Crystal & Case & Method & Remark & Overall ΔE per removed atom [eV] \\
\hline
amorphous form of AlF$_3$ & reaction Al* + 3 F* + 3 Zn(C2H5)2(g) → Al vacancy + Al(C2H5)3(g) + 3 ZnF(C2H5)(g) at a top Al atom (originally bonded to 5 F), A = 1.39 nm² per surface cell & HSE06-D3(BJ)//r2SCAN+rVV10 & r2SCAN+rVV10 missed its lab check on which materials etch; one site of one small amorphous model & 6.15 \\
bare a-Al$_2$O$_3$ & reaction Al* + 3 HCl(g) + 2 pyridine(g) → Al vacancy holding 3 H + AlCl3(py)2(g) (py = pyridine) at a top Al atom (originally bonded to 3 O), A = 1.11 nm² per surface cell & r2SCAN+rVV10 & not checked against measurements; one patch of a glass that a learned potential made & -4.66 \\